Compound & Symmetry & System & Theory & Remark & Migration barrier at a hydrostatic volumetric strain of -1.5% [eV] & Migration barrier at a hydrostatic volumetric strain of +1.5% [eV] & Migration barrier E_m (ε_biaxial = -2%, (001) plane) [eV] & Migration barrier E_m (ε_biaxial = +2%, (001) plane) [eV] & Activation energy for migration in the most favorable orientation, uniaxially stressed along [100] to -1% strain [eV] & Activation energy for migration in the most favorable orientation, uniaxially stressed along [100] to +1% strain [eV] \\
\hline
α-Al2O3 & #167 & migration of the Ta interstitial, path: the lowest for long-range travel along one line, charge +2 & DFT-r2SCAN & a rival form or path lies close; the supercell may bias an open shell's anisotropy; not checked against measurements & 2.784 & 2.704 & 2.741 & 2.679 & 2.746 & 2.727 \\